Simulation summary

YNiSi$_{2}$(001) (Cmcm) (terminated by YNiSi$_{2}$ over YNiSi$_{2}$) was studied in r2SCAN, where its surface energy per unit area equals 1.47 J m-2.
CuBS$_{2}$(100) (P2$_{1}$) (terminated by S over Cu) was studied in r2SCAN, where its surface energy per unit area equals 0.19 J m-2.
Sc$_{3}$IrZn$_{2}$(130) (Cmmm) (terminated by half a layer of Sc over IrZn$_{2}$) was studied in r2SCAN, where its surface energy per unit area equals 1.76 J m-2.
Within r2SCAN, a (100)-oriented surface of banalsite (Na$_{2}$BaAl$_{4}$Si$_{4}$O$_{16}$) (Iba2) (terminated by O (out of AlO$_{3}$) over Si, AlO$_{2}$ (out of AlO$_{3}$) and 2 O) is found to have a surface energy per unit area of 1.15 J m-2.
The (0001) surface of Y5Pt3 (P63/mcm) (ending in half a plane of Y over Y3Pt3) was studied in r2SCAN, where its surface energy per unit area equals 0.97 J m-2.
Within r2SCAN, Ca$_{3}$HfZr$_{2}$N$_{6}$(100) (C2/m) (terminated by N over CaZr, N, N and CaHf) is found to have a surface energy per unit area of 1.06 J m-2.
ZrCuGe(100) (Pnma) (terminated by Zr over Cu) was studied in r2SCAN, where its surface energy per unit area equals 2.12 J m-2.
AgZnInTe$_{3}$(010) (Cm) (terminated by AgZnInTe$_{3}$ over AgZnInTe$_{3}$) was studied in r²SCAN+rVV10, where its surface energy per unit area equals 0.38 J m-2.
half-Heusler ScNiSb(100) (F$\bar{4}$3m) (terminated by half a layer of Ni over ScSb) was studied in r2SCAN, where its surface energy per unit area equals 1.55 J m-2.
YSc$_{2}$(20$\bar{1}$) (C2/m) (terminated by Y over 2 Sc) was studied in r2SCAN, where its surface energy per unit area equals 1.15 J m-2.
Within r2SCAN, Sm$_{2}$SCl$_{4}$(311) (C2/c) (terminated by 2 Cl over SCl) is found to have a surface energy per unit area of 0.38 J m-2.
Y$_{2}$Pd(001) (Pnma) (terminated by Y over YPd) was studied in r2SCAN, where its surface energy per unit area equals 1.06 J m-2.